First-principles data

compound; symmetry; system; method; remark; formation energy (EF = Eg/2) [eV]
monoclinic BiInS3; P21/m; Sn_Bi defect, in the growth that favours it most; r2SCAN+rVV10 with HSE06 band edges; further charges may be stable; 0.22